DFT results

At the anisotropic Eliashberg theory in r2SCAN level, CuZrHf (space group #46) shows a Tc within anisotropic Migdal-Eliashberg theory at the r2SCAN level of 10.3 K.
At the harmonic phonons (r2SCAN+U, with PBEsol+U's Born charges) level, CoNiF4 (space group #65) shows a lowest ω_opt(Γ) (r2SCAN+U, < 0 if imaginary) of 58 cm^-1, a r2SCAN+U wavenumber of the highest optical mode at Γ excluding the non-analytical term of 525 cm^-1, a lowest phonon frequency at cell-doubling wave vectors (r2SCAN+U, negative if imaginary) of 70 cm^-1, a largest imaginary phonon frequency (r2SCAN+U, reported as negative, 0 if none) of 0 cm^-1, a highest r2SCAN+U phonon frequency of 539 cm^-1 and a centroid of the r2SCAN+U phonon DOS of 280 cm^-1.
According to r2SCAN+rVV10, half-Heusler BiPdSc has a formation energy from the elements of -0.91 eV per atom.
According to Boltzmann equation in r2SCAN, BeKB3N4 (space group #187) (temperature: 300) has a Tr(κ_L)/3 at 300 K from DFT (r2SCAN) and the Boltzmann transport equation of 18.46 W m⁻¹ K⁻¹, a lowest directional κ_L at 300 K (r2SCAN) of 2.55 W m⁻¹ K⁻¹, a ratio of the largest to the smallest principal lattice thermal conductivity at 300 K calculated with r2SCAN of 10.4, a mean relative phonon linewidth at 300 K (r2SCAN) of 4.0 % and a relative coherence contribution to the lattice thermal conductivity at 300 K (BTE, r2SCAN) of 1 %.
According to r2SCAN, Nb4SnSiC2 (space group P-6m2) has a cell volume per atom of 14.9 A^3/atom.
At the r2SCAN+rVV10 level, InOHF2 (space group #62) shows a cell volume per atom of 11.4 A^3/atom.
At the r2SCAN level, CuRhLi2 (space group #47) shows a formation energy from the elements of -0.10 eV per atom.
According to r2SCAN, InSr2N (space group #63) has a hyperbolic bandwidth of 1.20 eV, a chroma √(a*² + b*²) of 10, a CIELAB lightness of 67, a colour coordinate a* of 7, a b* of -7 and a plasma energy (minimum over polarisation directions) of 0.80 eV.